[rev-vdW-DF2] CHCCHCHC adsorbed on the Pt(111) surface (remark: this method missed its lab check): formation energy (against CH4(g) and H2(g)) = 5.33 eV
[HSE06 on r²SCAN geometries] amorphous In-Zn oxide (In:Zn = 5:1), O atom (bonded to 4 In; 2.80 Å from the defect) at an O vacancy holding one H (charge +1; as H on metal; the missing O was bonded to 2 In and 1 Zn; nearest metals Zn at 1.9 Å, In at 2.2 Å, In at 2.5 Å, Zn at 3.2 Å and In at 3.2 Å) (remark: such values missed their lab check; a learned potential made the glass): quadrupole coupling C_Q of ¹⁷O = 2.54 MHz
[r²SCAN on HSE06 geometries] β-gallium oxide, Mg substituting for Ga paired with Sn substituting for Ga (Mg_Ga–Sn_Ga), charge +1, spin 1/2, on the Ga site with 6 O at a mean 2.00 Å and the Ga site with 6 O at a mean 2.00 Å, about C1 symmetry, nucleus: Mg with 6 O at 1.98 to 2.12 Å, part of the defect, 2.12 Å from the atom with the most spin: quadrupole coupling eQVzz/h of ²⁵Mg = 6.85 MHz, net spin on the atom (in its Voronoi cell) = -0.004 electrons
[HSE] ordered GeSe0.75S0.25 in P-1, Bi substituting for S (Bi_S), alloy with an ordered atomic arrangement (remark: this charge state isn't settled): distance from the Bi atom to its nearest neighbour, Ge (charge +2) = 2.79 Å, displacement of the Bi atom from the lattice site (charge +2) = 0.47 Å
[r²SCAN] indium gallium oxide (amorphous, 1 In per 1 Ga), Ga atom (bonded to 4 O; 3.92 Å from the defect) at interstitial H (charge -1; as H on metal; nearest metals Ga at 1.5 Å, In at 2.0 Å, In at 2.8 Å, Ga at 3.1 Å and In at 3.5 Å) (remark: such values missed their lab check; a learned potential made the glass; usually not the lowest form at this charge): quadrupole coupling C_Q of ⁷¹Ga = 16.4 MHz, field-gradient asymmetry η = 0.78
[B3LYP-D4/C-PCM] the first transition state in the aqueous oxidation of the Si-Ge bond of Si(OH)3-Ge(GeH3)3 (a cluster model of SiGe) by HO2⁻, 3 further explicit waters, etchant at 1 mol/L, multistep oxidation; at this point: Si-O forms: Si-Ge distance (bond to the leaving group) = 2.393 Å, magnitude of the imaginary frequency = 125 cm-1, Si-O distance (forming bond) = 2.283 Å, angle between the forming bond and the bond to the leaving group = 77 degrees
[r²SCAN with HSE06 band edges] rhombohedral BaTiO3 in R3m, Gd on Ba's site, with the pure elements as reservoirs (remark: the guest's 4f shell is frozen; not checked against measurements): formation energy with Fermi level in mid gap = -1.67 eV, most stable charge with Fermi level in mid gap = 1 e
[r²SCAN] non-crystalline In–Ga–Zn oxide with [In]:[Ga]:[Zn] = 1:3:6, Zn atom (bonded to 4 O; 3.42 Å from the defect) at an O vacancy holding one H (charge -1; as H on metal; the missing O was bonded to 1 Ga and 3 Zn; nearest metals Zn at 1.7 Å, Ga at 1.8 Å, Zn at 2.1 Å, Zn at 2.1 Å and Ga at 3.4 Å) (remark: not checked against measurements; a learned potential made the glass; it may ionize in a larger cell; metals trap two of the electrons, and in HSE06 such forms are almost never as stable as charge +1; without the cell's charged background, about 0.2 eV higher per unit of positive charge; with the core hole its sign may differ): initial-state Zn 1s binding-energy shift (relative to its element's mean in the defect-free film) = -0.20 eV, initial-state Zn 1s binding-energy shift (relative to the same atom without the defect) = 0.15 eV
[HISS] monoclinic HfO2 in P21/c, N on O's site next to a vacancy of O, on the O site with 4 Hf neighbours at a mean 2.20 Å and the O site with 3 Hf neighbours at a mean 2.08 Å, net spin 1 μB at charge 0 and 0 μB at charge -1, in a metastable form at charge -1 (remark: this method missed its lab check): transition level above valence band (0/-1) = 5.18 eV, transition level below conduction band (0/-1) = 1.40 eV
[HSE06-D3(BJ)//r²SCAN+rVV10] (101) surface of α-cristobalite SiO2 bearing 2.4 trimethylsiloxy and 2.4 OH groups per nm², etch step (*O)Si(CH3)3 + HF(g) + MeOH(g) → (*O)SiF(CH3)2 + CH3OH(g) + CH4(g) (HF replacing CH3, with MeOH as the proton's relay), 1.63 nm² supercell (remark: not checked against measurements): co-adsorption energy of both molecules before reaction (negative if bound) = -1.24 eV, reaction energy (from the separated reactants to the separated products) = -1.66 eV, reaction energy (from the separated reactants to the separated products, at the best site found) = -1.88 eV, reaction energy (from the separated reactants to the adsorbed products, before desorption) = -2.57 eV
[HSE] zinc-blende Si0.5Ge0.5, Au substituting for Si (Au_Si), an ordered alloy, charge +1, spin 1, about C1 symmetry, nucleus: Si with 4 Ge at 2.38 to 2.41 Å, 3.96 Å from the atom with the most spin, mean of 2 alike (remark: the ground state is unsure; the isotropic part lacks core polarization): principal ²⁹Si hyperfine value (smallest in size) = -2.42 MHz, principal ²⁹Si hyperfine value (middle in size) = -2.82 MHz, principal ²⁹Si hyperfine value (largest in size) = -9.22 MHz
[harmonic transition-state theory on RPBE//rev-vdW-DF2] Nb(CH3)3Cl2* → Nb(CH2)(CH3)2Cl2* + H* on Cl-precovered, Si-terminated NbSi2(10-12) (7.8 Cl/nm²), supercell area of 1.53 nm² (remark: the layer has a lower arrangement that the search missed; the surface itself rearranges; the layer rearranges into a higher form than its reference, and a lower one may exist; may be too fast, as any rise to the separated fragments isn't counted): log10 of the reaction probability per collision from the gas (300 °C, if the layer doesn't block it) = -48.9
[r²SCAN+rVV10 with HSE06 band edges] zinc-blende GaSb in F-43m, Au on Ga's site, in the growth that favours it most, with chemical potentials relative to the elements of -0.06 eV for Au and -0.37 eV for Ga (remark: an unsure finite-size correction; not checked against measurements): formation energy with Fermi level at valence band top (charge 0) = 1.28 eV, formation energy with Fermi level at valence band top (charge -1) = 1.48 eV, formation energy with Fermi level at valence band top (charge -2) = 1.91 eV, formation energy with Fermi level in mid gap = 1.03 eV
[r²SCAN] amorphous In-Ga-Zn oxide (In:Ga:Zn = 5:1:6), Zn atom (bonded to 3 O and 1 H; to 4 O without the defect; 1.74 Å from the defect) at an O vacancy holding two H (charge 0; as two H on metals; the missing O was bonded to 4 Zn; nearest metals Zn at 1.9 Å, Zn at 1.9 Å, Zn at 1.9 Å, Zn at 2.2 Å and Ga at 3.5 Å) (remark: not checked against measurements; a learned potential made the glass; with the core hole its sign may differ): initial-state Zn 1s binding-energy shift (relative to its element's mean in the defect-free film) = 0.87 eV, initial-state Zn 1s binding-energy shift (relative to the same atom without the defect) = 0.81 eV
[HSE06 on r²SCAN geometries] 4H-SiC (P63mc) doped with oxygen to 3.0×10²¹ cm⁻³ (6.25% of the silicon sites), periodic supercell, dopant charge state q = 0, k site next to 4 C, undoped r2SCAN cell parameters, site point group Cs, SOC not included (remark: not checked against measurements; the structure may be peculiar to so small a cell; another form is close in energy, and other methods may prefer it; the valence band edge is ill-defined): shift on doping of the lowest level into which the valence band edge splits = -0.402 eV, spectral weight of the lowest level into which the valence band edge splits = 15 %, shift on doping of the second-lowest level into which the valence band edge splits = -0.024 eV, spectral weight of the second-lowest level into which the valence band edge splits = 31 %, shift on doping of the third-lowest level into which the valence band edge splits = 0.368 eV, spectral weight of the third-lowest level into which the valence band edge splits = 30 %
[r²SCAN] gallium zinc oxide (amorphous, 1 Ga per 5 Zn), Zn atom (neighbours O at 1.98, 1.99, 2.03 and 2.04 Å; nearest metal Zn at 2.84 Å; 3.05 Å from the defect) at an O vacancy with one H 3.4 Å away (charge 0; as H on metal; the missing O was bonded to 1 Ga and 3 Zn; the metals nearest to the vacant site are Ga at 1.6 Å, Zn at 1.9 Å, Zn at 2.4 Å, Zn at 2.5 Å and Zn at 3.3 Å) (remark: not checked against measurements; a learned potential made the glass; the structure isn't a minimum in HSE06; the isotropic part lacks core polarization; this form is never the stable one in HSE06): isotropic ⁶⁷Zn hyperfine coupling = 8.0 MHz, principal ⁶⁷Zn hyperfine value (smallest in size) = 7.2 MHz, principal ⁶⁷Zn hyperfine value (middle in size) = 7.5 MHz, principal ⁶⁷Zn hyperfine value (largest in size) = 9.1 MHz
[r²SCAN] selenium-doped GaAlAs2 (P-4m2) containing 6.8×10²⁰ cm⁻³ of substitutional Se_As (3.12% of that sublattice), ordered alloy, periodically repeated neutral dopants, lattice constants fixed at the undoped r2SCAN values, no SOC (remark: not checked against measurements; the sampled k-points may miss some valleys): Fermi level above the conduction band edge = 0.451 eV
[DD-PBE0 on HSE06 geometries] monoclinic zirconia, Cl substituting for O paired with N substituting for O (Cl_O–N_O), charge +3, spin 1/2, on the O site with 3 Zr at a mean 2.09 Å and the O site with 3 Zr at a mean 2.09 Å, about C1 symmetry, nucleus: Zr with 7 O at 2.03 to 2.28 Å, 3.1 Å from the atom with the most spin (remark: the isotropic part is numerically unsure by about 3 MHz; the isotropic part lacks core polarization): isotropic ⁹¹Zr hyperfine coupling a = -19.1 MHz
[HSE] hafnium silicate (HfSiO4) in I41/amd, Al substituting for Si paired with antisite Si on the Hf sublattice (Al_Si–Si_Hf), charge -2, spin 1/2, about C1 symmetry, nucleus: O with 1 Si at 1.59 Å and 1 Hf at 2.07 Å, 2.75 Å from the atom with the most spin: isotropic ¹⁷O hyperfine coupling a = -53.1 MHz, axial ¹⁷O hyperfine coupling b (A∥ = a + 2b) = -4.44 MHz, quadrupole coupling eQVzz/h of ¹⁷O = -2.70 MHz, field-gradient asymmetry η = 0.21, net spin on the atom (in its Voronoi cell) = 0.048 electrons, net s spin on the atom (in its PAW sphere) = 0.006 electrons
[PBEsol ΔSCF on r²SCAN+rVV10 geometries] surface-hydroxylated bixbyite-structured In2O3(111) bearing 3.4 bridge-bonded OH per nm², surface In atom (bonded to 5 O, and to O of the adsorbate; 1.7 Å below the adsorbate-free surface's top heavy atom; one of 2 alike) beside reacted acetic acid (split into C2H3O2 (on In) and H (on O)), surface coverage 0.56 nm⁻² (remark: its calibration, in a metal, may not carry over; other products may be lower): core-level In 3d5/2 binding energy (from the vacuum level of the adsorbate-free surface, calibrated to one measured line) = 448.51 eV
[PBEsol on HSE06 geometries] wurtzite aluminum nitride, Mg substituting for Al paired with the N vacancy (Mg_Al–V_N), charge +1, spin 1/2, about Cs symmetry, nucleus: Al with 3 N at 1.83 to 1.85 Å, with the most spin, mean of 2 alike (remark: the isotropic part lacks core polarization): isotropic ²⁷Al hyperfine coupling a = 70.8 MHz, axial ²⁷Al hyperfine coupling b (A∥ = a + 2b) = 13.2 MHz
[r²SCAN] indium gallium oxide (amorphous, 3 In per 1 Ga), O atom (neighbours Ga at 1.86 Å (which has 4 O), In at 2.05 Å (4 O), In at 2.37 Å (6 O); 2.42 Å from the defect) at an O vacancy (charge 0; the missing O was bonded to 2 In and 1 Ga; nearest metals In at 1.6 Å, Ga at 1.6 Å, In at 2.3 Å, In at 3.2 Å and Ga at 3.5 Å) (remark: not checked against measurements; a learned potential made the glass; with the core hole its sign may differ): initial-state O 1s binding-energy shift (relative to its element's mean in the defect-free film) = 0.33 eV, initial-state O 1s binding-energy shift (relative to the same atom without the defect) = 0.37 eV
[HSE06 on r²SCAN+rVV10 geometries] tetragonal (P42/nmc) ZrO2 doped with 6.25 at.% Sn (cation basis), epitaxially strained to the (001) plane of the polar phase at 0% biaxial strain, in its own lowest-energy orientation, single Zr30Sn2O64 SQS (remark: not checked against measurements): highest filled level relative to the polar Pca21 film's (aligned at the anions) = -0.14 eV, lowest empty level relative to the polar Pca21 film's (aligned at the anions) = 0.26 eV
[G0W0@ωB97X-D3(BJ)//ωB97X-D3(BJ)] gaseous SnCl2(NCMe), name: (acetonitrile)dichlorotin (remark: not checked against measurements): binding energy of occupied level 2 (counted from the highest, with levels of like energy grouped) = 10.8 eV, binding energy of occupied level 3 (counted from the highest, with levels of like energy grouped) = 11.1 eV, binding energy of occupied level 4 (counted from the highest, with levels of like energy grouped) = 11.4 eV, binding energy of occupied level 5 (counted from the highest, with levels of like energy grouped) = 11.7 eV, binding energy of occupied level 6 (counted from the highest, with levels of like energy grouped) = 12.3 eV, binding energy of occupied level 7 (counted from the highest, with levels of like energy grouped) = 13.5 eV
[rev-vdW-DF2] COOH adsorbed on Rh(111) precovered with 3.0 PF3 per nm², 1.01 nm² cell: shortest bond from adsorbate O to surface Rh = 2.15 Å, shortest bond from adsorbate C to surface Rh = 1.97 Å, longest O-C bond length within the adsorbate = 1.33 Å, O-H bond length within the adsorbate = 0.98 Å
[harmonic transition-state theory on rev-vdW-DF2] decomposition of adsorbed Ru(acac)3 to adsorbed Ru(acac)2 and adsorbed acetylacetonate on the ruthenium (0001) surface precovered with 13.2 aluminum atoms per square nanometer, 1.59 nm² cell, acac: acetylacetonate (remark: this method missed its lab check on clean surfaces' barriers; the surface itself rearranges; the search may have missed a lower arrangement of the layer; DFT didn't follow the whole path; may be too fast, as any rise to the separated fragments isn't counted): log10 of the forward rate constant in s⁻¹ (200 °C) = 9.7, log10 of the forward rate constant in s⁻¹ (300 °C) = 10.3, log10 of the forward rate constant in s⁻¹ (400 °C) = 10.8, log10 of the reaction probability per collision from the gas (300 °C) = 0.0
[ωB97M-V/SMD//B3LYP-D4] third transition state in the aqueous cleavage of the Si-Si bond of Si(SiH3)2F-SiH3 (a cluster model of silicon) by F⁻ with NH4⁺, 3 further explicit waters, etchant at 1 mol/L, its parts already together, associative path; at this point: Si-O forms and H transfer: intrinsic atomic orbital charge on the central Si = 1.15 e, intrinsic atomic orbital charge on the leaving Si = -0.13 e, Si-O Wiberg bond order (forming bond) = 0.29
[r²SCAN on r²SCAN+rVV10 geometries] 2H-stacked MoSe2 (P63/mmc) in which titanium substitutes for 4.17% of the molybdenum atoms (impurity density 6.7×10²⁰ cm⁻³), layered bulk, neutral dopants in a periodic supercell, undoped r2SCAN+rVV10 lattice parameters, without SOC (remark: not checked against measurements; the sampled k-points may miss some valleys): Fermi level below the valence band edge (undoped host with as many holes in jellium) = 0.399 eV
[r²SCAN + Landauer transport] B at the Σ7 (111) twist grain boundary in fcc Cu, interstitial, 0.86 solute atoms per nm² (remark: this method missed its lab check on pure metals' clean boundaries; the solute changed the boundary's structure; may not be converged): specific resistance added to the clean boundary's = 0.032 fΩ m², specific resistance = 0.136 fΩ m², mean electron reflection probability = 13.2 %, Landauer conductance per area = 0.9691 ×10¹⁵ S/m²
[r²SCAN+rVV10 on rescaled r²SCAN geometries] WC in P-6m2, Cl trapped at a vacancy of C, Cl next to 6 W and 8 C (remark: not checked against measurements; the small cell strains the interstitial, raising its energy): binding energy of interstitial Cl to the vacancy (positive if they attract, without zero-point energy) = 7.97 eV, binding energy of interstitial Cl to the vacancy (positive if they attract, with zero-point energy from r2SCAN) = 7.96 eV
[r²SCAN+rVV10//rev-vdW-DF2] chd* → cyclo[CH2CHCHCHCHCH]* + H* on Mo(110) with 10.7 CO nm⁻² preadsorbed, 1.12 nm² cell, chd: 1,3-cyclohexadiene (remark: the same calculation in rev-vdW-DF2 missed its lab check on clean surfaces' barriers; the top lies below the separated reactants or products): activation barrier from the adsorbed reactant = -0.03 eV
[r²SCAN-D4//ωB97X-D3(BJ)] Cl + IrH(PF3)4 → HCl + Ir(PF3)4 (abstraction, gas phase) (remark: the same calculation in ωB97M-V missed its lab check on transition metals' reaction enthalpies; strong spin-orbit coupling is left out): reaction enthalpy at 298 K = -94.2 kJ/mol